Computed values

| Compound | Symmetry | Case | Method | Remark | Result |
|---|---|---|---|---|---|
| SrPdIn4 | Cmcm | r2SCAN structure, axes a < c < b | r2SCAN + Boltzmann transport with a constant mean free path | this method missed its lab check; a component's sign depends on the scattering that is assumed; the bands' parts of the mean Hall coefficient nearly cancel, so unequal scattering could change even its sign | ordinary weak-field Hall coefficient at 295 K (negative if electron-like) (field along a) 0.865 ×10⁻¹⁰ m³/C; ordinary weak-field Hall coefficient at 295 K (negative if electron-like) (field along b) 1.07 ×10⁻¹⁰ m³/C; ordinary weak-field Hall coefficient at 295 K (negative if electron-like) (field along c) 1.76 ×10⁻¹⁰ m³/C; ordinary weak-field Hall coefficient at 295 K (negative if electron-like) (averaged over directions) 1.23 ×10⁻¹⁰ m³/C |
| A15 Mo3Pt | Pm-3n | r2SCAN structure | LAK + Boltzmann transport with a constant relaxation time | the same calculation in r2SCAN missed its lab check on Hall coefficients for a constant mean free path; the lattice has imaginary phonons at 295 K in one or more functionals | ordinary weak-field Hall coefficient at 295 K (negative if electron-like) -1.63 ×10⁻¹⁰ m³/C |
| Pt5Bi8I3 | C2/m, #12 | relaxed using the r2SCAN functional, b the shortest axis and a the longest | r2SCAN + SOC + Boltzmann transport with a constant mean free path | the same calculation in r2SCAN missed its lab check; without dispersion, so weakly bound layers or chains may lie too far apart; so anisotropic that a polycrystal's value can lie far from the mean | ordinary weak-field Hall coefficient at 295 K (negative if electron-like) (averaged over directions) 22.5 ×10⁻¹⁰ m³/C |
| C14 YOs2 | - | relaxed using the r2SCAN functional | LAK + Boltzmann transport with a constant mean free path | the same calculation in r2SCAN missed its lab check; a component's sign depends on the scattering that is assumed | ordinary weak-field Hall coefficient at 295 K (negative if electron-like) (field along a) 0.721 ×10⁻¹⁰ m³/C; ordinary weak-field Hall coefficient at 295 K (negative if electron-like) (field along c) 2.48 ×10⁻¹⁰ m³/C; ordinary weak-field Hall coefficient at 295 K (negative if electron-like) (averaged over directions) 1.31 ×10⁻¹⁰ m³/C |
| B2 ScCd | Pm-3m, #221 | relaxed using the r2SCAN functional | r2SCAN + Boltzmann transport with a constant relaxation time | this method missed its lab check on Hall coefficients for a constant mean free path | ordinary weak-field Hall coefficient at 295 K (negative if electron-like) 1.37 ×10⁻¹⁰ m³/C |
| HfBeSi | P6_3/mmc, #194 | relaxed using the r2SCAN functional | HSE06 + Boltzmann transport with a constant relaxation time | the same calculation in r2SCAN missed its lab check on Hall coefficients for a constant mean free path; a component's sign depends on the scattering that is assumed | ordinary weak-field Hall coefficient at 295 K (negative if electron-like) (field along a) -7.56 ×10⁻¹⁰ m³/C; ordinary weak-field Hall coefficient at 295 K (negative if electron-like) (field along c) -39.2 ×10⁻¹⁰ m³/C; ordinary weak-field Hall coefficient at 295 K (negative if electron-like) (averaged over directions) -18.1 ×10⁻¹⁰ m³/C |
| LaPdAs | P6_3/mmc, #194 | relaxed using the r2SCAN functional | LAK + Boltzmann transport with a constant relaxation time | the same calculation in r2SCAN missed its lab check on Hall coefficients for a constant mean free path; its Fermi surface is small, so slight doping could change this greatly; the mean Hall coefficient's sign depends on the scattering that is assumed; so anisotropic that a polycrystal's value can lie far from the mean | ordinary weak-field Hall coefficient at 295 K (negative if electron-like) (field along a) 272 ×10⁻¹⁰ m³/C; ordinary weak-field Hall coefficient at 295 K (negative if electron-like) (field along c) 230 ×10⁻¹⁰ m³/C; ordinary weak-field Hall coefficient at 295 K (negative if electron-like) (averaged over directions) 258 ×10⁻¹⁰ m³/C |
| B1 LaBi | - | relaxed using the r2SCAN functional | r2SCAN + SOC + Boltzmann transport with a constant relaxation time | the same calculation in r2SCAN missed its lab check on Hall coefficients for a constant mean free path; without dispersion, so weakly bound layers or chains may lie too far apart; the mean Hall coefficient's sign depends on the scattering that is assumed | ordinary weak-field Hall coefficient at 295 K (negative if electron-like) -8.19 ×10⁻¹⁰ m³/C |
| LiYGa4 | P-6m2 | r2SCAN structure | r2SCAN + SOC + Boltzmann transport with a constant mean free path | the same calculation in r2SCAN missed its lab check; the mean Hall coefficient's sign depends on the scattering that is assumed | ordinary weak-field Hall coefficient at 295 K (negative if electron-like) (field along a) -43.3 ×10⁻¹⁰ m³/C; ordinary weak-field Hall coefficient at 295 K (negative if electron-like) (field along c) 8.43 ×10⁻¹⁰ m³/C; ordinary weak-field Hall coefficient at 295 K (negative if electron-like) (averaged over directions) -26.1 ×10⁻¹⁰ m³/C |
| B2 LuIr | Pm-3m | - | PBEsol + Boltzmann transport with electron-phonon scattering | the same calculation in r2SCAN missed its lab check on Hall coefficients for a constant mean free path; may not be converged | ordinary weak-field Hall coefficient at 295 K (negative if electron-like) 6.08 ×10⁻¹⁰ m³/C; phonon-limited Hall mobility at 295 K 160 cm²/(V s) |
| Li3Au | Fm-3m, #225 | relaxed using the r2SCAN functional | r2SCAN + Boltzmann transport with a constant mean free path | this method missed its lab check; the lattice has imaginary phonons at 295 K in one or more functionals; the mean Hall coefficient's sign depends on the scattering that is assumed; the bands' parts of the mean Hall coefficient nearly cancel, so unequal scattering could change even its sign | ordinary weak-field Hall coefficient at 295 K (negative if electron-like) -0.141 ×10⁻¹⁰ m³/C |
| L21 ScNi2Ga | - | relaxed using the r2SCAN functional | PBEsol + Boltzmann transport with a constant relaxation time | the same calculation in r2SCAN missed its lab check on Hall coefficients for a constant mean free path | ordinary weak-field Hall coefficient at 295 K (negative if electron-like) 0.737 ×10⁻¹⁰ m³/C |
| BaCu8As4 | I4/m | r2SCAN structure | r2SCAN + SOC + Boltzmann transport with a constant relaxation time | the same calculation in r2SCAN missed its lab check on Hall coefficients for a constant mean free path; so anisotropic that a polycrystal's value can lie far from the mean | ordinary weak-field Hall coefficient at 295 K (negative if electron-like) (field along a) 4.67 ×10⁻¹⁰ m³/C; ordinary weak-field Hall coefficient at 295 K (negative if electron-like) (field along c) 12.2 ×10⁻¹⁰ m³/C; ordinary weak-field Hall coefficient at 295 K (negative if electron-like) (averaged over directions) 7.17 ×10⁻¹⁰ m³/C |
| Sn4As3 | R-3m, #166 | relaxed using the r2SCAN functional | HSE06 + Boltzmann transport with a constant mean free path | the same calculation in r2SCAN missed its lab check; without dispersion, so weakly bound layers or chains may lie too far apart; the mean Hall coefficient's sign depends on the scattering that is assumed | ordinary weak-field Hall coefficient at 295 K (negative if electron-like) (field along a) 3.43 ×10⁻¹⁰ m³/C; ordinary weak-field Hall coefficient at 295 K (negative if electron-like) (field along c) 3.20 ×10⁻¹⁰ m³/C; ordinary weak-field Hall coefficient at 295 K (negative if electron-like) (averaged over directions) 3.35 ×10⁻¹⁰ m³/C |
| tetragonal LaC2 | I4/mmm | r2SCAN structure | PBEsol + Boltzmann transport with a constant mean free path | the same calculation in r2SCAN missed its lab check | ordinary weak-field Hall coefficient at 295 K (negative if electron-like) (field along a) -2.71 ×10⁻¹⁰ m³/C; ordinary weak-field Hall coefficient at 295 K (negative if electron-like) (field along c) -2.84 ×10⁻¹⁰ m³/C; ordinary weak-field Hall coefficient at 295 K (negative if electron-like) (averaged over directions) -2.76 ×10⁻¹⁰ m³/C |
| ullmannite-type NiSbSe | - | relaxed using the r2SCAN functional | r2SCAN + Boltzmann transport with a constant relaxation time | this method missed its lab check on Hall coefficients for a constant mean free path; the mean Hall coefficient's sign depends on the scattering that is assumed | ordinary weak-field Hall coefficient at 295 K (negative if electron-like) -5.55 ×10⁻¹⁰ m³/C |
| Y5Si3C | P6_3/mcm, #193 | relaxed using the r2SCAN functional | LAK + Boltzmann transport with a constant relaxation time | the same calculation in r2SCAN missed its lab check on Hall coefficients for a constant mean free path; so anisotropic that a polycrystal's value can lie far from the mean | ordinary weak-field Hall coefficient at 295 K (negative if electron-like) (field along a) 9.97 ×10⁻¹⁰ m³/C; ordinary weak-field Hall coefficient at 295 K (negative if electron-like) (field along c) -40.1 ×10⁻¹⁰ m³/C; ordinary weak-field Hall coefficient at 295 K (negative if electron-like) (averaged over directions) -6.71 ×10⁻¹⁰ m³/C |
| CaNi2As2 | I4/mmm, #139 | relaxed using the r2SCAN functional | r2SCAN + Boltzmann transport with a constant relaxation time | this method missed its lab check on Hall coefficients for a constant mean free path | ordinary weak-field Hall coefficient at 295 K (negative if electron-like) (field along a) 1.45 ×10⁻¹⁰ m³/C; ordinary weak-field Hall coefficient at 295 K (negative if electron-like) (field along c) -0.510 ×10⁻¹⁰ m³/C; ordinary weak-field Hall coefficient at 295 K (negative if electron-like) (averaged over directions) 0.797 ×10⁻¹⁰ m³/C |
| LiAg2Al | Fm-3m, #225 | relaxed using the r2SCAN functional | PBEsol + Boltzmann transport with a constant mean free path | the same calculation in r2SCAN missed its lab check | ordinary weak-field Hall coefficient at 295 K (negative if electron-like) 0.596 ×10⁻¹⁰ m³/C |
| rock-salt TiN | - | relaxed using the r2SCAN functional | PBEsol + Boltzmann transport with a constant mean free path | the same calculation in r2SCAN missed its lab check | ordinary weak-field Hall coefficient at 295 K (negative if electron-like) -0.874 ×10⁻¹⁰ m³/C |
| half-Heusler MgCuBi | - | - | r2SCAN + Boltzmann transport with electron-phonon scattering | this method missed its lab check on Hall coefficients for a constant mean free path | ordinary weak-field Hall coefficient at 295 K (negative if electron-like) 1.34 ×10⁻¹⁰ m³/C; phonon-limited Hall mobility at 295 K 7.7 cm²/(V s) |
| ZrNi2 | Fd-3m | r2SCAN structure | r2SCAN + SOC + Boltzmann transport with a constant mean free path | the same calculation in r2SCAN missed its lab check; the lattice has imaginary phonons at 295 K in one or more functionals; the mean Hall coefficient's sign depends on the scattering that is assumed | ordinary weak-field Hall coefficient at 295 K (negative if electron-like) -0.269 ×10⁻¹⁰ m³/C |
| V2B3 | Cmcm | r2SCAN structure, axes c < a < b | r2SCAN + Boltzmann transport with a constant relaxation time | this method missed its lab check on Hall coefficients for a constant mean free path; the mean Hall coefficient's sign depends on the scattering that is assumed | ordinary weak-field Hall coefficient at 295 K (negative if electron-like) (field along a) -0.658 ×10⁻¹⁰ m³/C; ordinary weak-field Hall coefficient at 295 K (negative if electron-like) (field along b) 0.060 ×10⁻¹⁰ m³/C; ordinary weak-field Hall coefficient at 295 K (negative if electron-like) (field along c) -0.865 ×10⁻¹⁰ m³/C; ordinary weak-field Hall coefficient at 295 K (negative if electron-like) (averaged over directions) -0.488 ×10⁻¹⁰ m³/C |
| Sc2Ni2Sn | P4/mbm, #127 | relaxed using the r2SCAN functional | HSE06 + Boltzmann transport with a constant relaxation time | the same calculation in r2SCAN missed its lab check on Hall coefficients for a constant mean free path; the mean Hall coefficient's sign depends on the scattering that is assumed; so anisotropic that a polycrystal's value can lie far from the mean | ordinary weak-field Hall coefficient at 295 K (negative if electron-like) (field along a) 1.93 ×10⁻¹⁰ m³/C; ordinary weak-field Hall coefficient at 295 K (negative if electron-like) (field along c) -5.53 ×10⁻¹⁰ m³/C; ordinary weak-field Hall coefficient at 295 K (negative if electron-like) (averaged over directions) -0.555 ×10⁻¹⁰ m³/C |